Simulation summary

When the gas-phase abstraction by H from Ir(N,N'-dimethylacetamidinate)(CO)₂, giving Ir(CH₃NC(CH₂)NCH₃)(CO)₂ + H₂ (Me-amd: N,N'-dimethylacetamidinate) is calculated with ωB97M-V//ωB97X-D3(BJ) (remark: this method missed its lab check on transition metals' reaction enthalpies), the reaction enthalpy at 298 K is -28.3 kJ/mol, the Gibbs energy of reaction at 100 °C and 1 bar is -33.8 kJ/mol, the Gibbs energy of reaction at 200 °C and 1 bar is -35.9 kJ/mol, the Gibbs energy of reaction at 300 °C and 1 bar is -38.3 kJ/mol and the Gibbs energy of reaction at 400 °C and 1 bar is -40.8 kJ/mol.